DFT results

Formula	Space group	Case	Method	Remark	Result
Li2Tl	Cmcm, orthorhombic	r2SCAN cell and atomic positions, with b > c > a	r²SCAN + Boltzmann transport with a constant mean free path	this method missed its lab check	apparent charge-carrier density from the modulus of the mean Hall constant at 295 K 3.47 ×10²² cm⁻³; Hall mobility per nm of mean free path at 295 K 1.23 cm²/(V s)
bare Mo(110) slab	-	reaction MoOCl4 → MoOCl3* + Cl* at a full inhibitor layer of butanal (bound by butanal → C4H7O* + ½ H2; 5.9 per nm²), in-plane cell area 1.54 nm²	r²SCAN+rVV10	not checked against measurements; the inhibitors move aside, over an unknown barrier	adsorbed-product state energy with respect to the isolated reactants -1.19 eV
gaseous FeCp2⁻	-	anion of: bis(cyclopentadienyl)iron	ωB97M-V//ωB97X-D3(BJ)	the ion is at best metastable	ground-state 2S + 1 value 4
polar Pca2₁ phase of ZrO2 with 6.25 cat.% Yb and compensating vacancies on 1.56% of O sites	-	zero stress, single Zr30Yb2O63 SQS, lowest-energy unconstrained switching path found, 32 f.u. reversed	DFT (r2SCAN)	not checked against measurements	barrier height for polarization switching 27.1 meV per formula unit
CoCp(CO)2 adsorbed on Si0.5Ge0.5(100)-(2×1), with one Cl on each dimer atom	-	adsorbed as the whole molecule, 0.82 per square nanometre	rev-vdW-DF2//r²SCAN+rVV10	not checked against measurements; one random arrangement of the alloy	binding energy to the surface (negative if bound) -0.41 eV
TaSi2	P6_222, hexagonal	Cr substituting for Ta at the (0001) stacking fault, R = 1/6[2-1-10]	DFT (r2SCAN)	not checked against measurements	ΔE_seg (site adjacent to the fault plane, nearest position, negative = segregation favored) 0.285 eV; segregation energy at the lowest-energy site near the fault (negative = bound) -0.024 eV; change in fault energy per 1% of sites, estimated for a dilute random solid solution 0.0 mJ/m²
bare Ru(0001) slab	-	reaction PhCOOH → C7H5O2* + H* (by O-H scission; PhCOOH = benzoic acid), A = 1.01 nm², P = 10 Pa	transition-state theory on r²SCAN+rVV10	this method missed its lab check on sticking probabilities	log10(net TOF / s⁻¹) at 150 °C, without competing reactions 4.4; log10(net TOF / s⁻¹) at 250 °C, without competing reactions 4.3; log10(net TOF / s⁻¹) at 350 °C, without competing reactions 4.3; log10(net TOF / s⁻¹) at 450 °C, without competing reactions 4.2
β-Si3N4(0001) with 6.0 OH and 6.0 NH per nm²	-	etch step (*N)2(*NH)Si(OH) + HF(g) → (*N)(*NH)SiF(OH) + *NH (HF breaking the Si-N back bond (to *N), with a neighbouring group of the surface as the proton's relay), 1.50 nm² cell	transition-state theory on r²SCAN+rVV10	this method missed its lab check on barriers; the surface is metastable, as it has a lower form	log10(r/s⁻¹) for barrier crossing per vacant site from the gas at 1 Torr and 25 °C -12.3; log10(r/s⁻¹) for barrier crossing per vacant site from the gas at 1 Torr and 250 °C -6.0; log10(r/s⁻¹) for barrier crossing per vacant site from the gas at 1 Torr and 600 °C -2.6; log base 10 of the per-second reaction rate constant of the adsorbed species at 25 °C -11.6; log base 10 of the per-second reaction rate constant of the adsorbed species at 250 °C -1.3; log base 10 of the per-second reaction rate constant of the adsorbed species at 600 °C 4.2
amorphous InGaZnO4	-	Zn atom (bonded to 4 O; 4.00 Å from the defect) at interstitial H (charge +1; as a hydroxyl; nearest metals Ga at 2.4 Å, In at 2.5 Å, In at 2.7 Å, In at 2.9 Å and In at 3.0 Å)	HSE06 on r²SCAN geometries	such values missed their lab check; a learned potential made the glass	C_Q (e²qQ/h) of ⁶⁷Zn -27.8 MHz
subsurface O migration toward the Si-terminated (111) surface of TiSi2 (C54)	-	axes a < b < c, 1.5 O atoms/nm², from its most stable site 2.15 to 4.3 Å deep to that up to 2.15 Å deep	rev-vdW-DF2 + harmonic transition-state theory	not checked against measurements; the clean surface is partly reconstructed	log₁₀[k(200 °C)/s⁻¹] 8.0; log₁₀[k(300 °C)/s⁻¹] 8.9; log₁₀[k(400 °C)/s⁻¹] 9.5
SiHCl3 adsorbed on Si-terminated MnP-type RhSi(011) (axes b < a < c)	-	-	optB88-vdW//rev-vdW-DF2	the same calculation in rev-vdW-DF2 missed its lab check on binding energies	ΔG_ads (harmonic approximation, 200 °C, 10 Pa) 0.60 eV; ΔG_ads (harmonic approximation, 300 °C, 10 Pa) 0.83 eV; ΔG_ads (harmonic approximation, 400 °C, 10 Pa) 1.06 eV
gaseous HfF3(OH)	-	name: trifluoro(hydroxo)hafnium	ωB97M-V//ωB97X-D3(BJ)	not checked against measurements	vertical ionization potential 12.95 eV; adiabatic ionization energy 12.00 eV; electron affinity (adiabatic) 0.00 eV; anion VDE 1.78 eV
unmodified copper (100)	-	ordered monolayer of the amine C4H11N (R-NH2 → RNH2*, R = butyl), 4.51 molecules/nm², 2 per cell	rev-vdW-DF2	this kind of calculation missed its lab check; not every molecule is bonded to the surface	SAM thickness (uncoated surface's top atom to molecules' top atom, H atoms excluded) 6.5 angstrom
gaseous BF3	-	name: boron trifluoride	r²SCAN-D4//ωB97X-D3(BJ)	not checked against measurements; the ion is at best metastable	electron affinity (adiabatic) -0.38 eV; anion VDE 1.08 eV
WZ Al0.75Sc0.25N(0001) between (0001)-oriented zirconium plates with no voltage across them	-	film thickness 8 cation layers, ordered zigzag chains of the minor cation, hcp Zr constrained to the film's in-plane lattice, one domain	LDA on r²SCAN+rVV10 geometries	the same calculation in HSE06 missed its lab check; an interface reacted	n-type Schottky barrier with polarisation pointing away from the interface 0.60 eV; electron SBH at the interface on the head side of the polarization vector 1.40 eV; hole barrier Φ_h at the interface with negative bound polarization charge 3.03 eV; E_F − E_V at the interface that the polarisation points towards 2.22 eV
Si(111), with one H on each top Si atom	-	etch step (*Si)3SiH + H2O(g) → (*Si)2SiH(OH) + *SiH (H2O breaking the Si-Si back bond), 1.15 nm² cell	ωB97M-V//r²SCAN+rVV10	r2SCAN+rVV10 missed its lab check on barriers	reaction barrier with respect to the adsorbed reactant 1.92 eV; transition-state energy relative to the separated reactants 1.81 eV; E_b,rev 1.76 eV; maximum energy climb along the reaction path, from any state to a later one 1.92 eV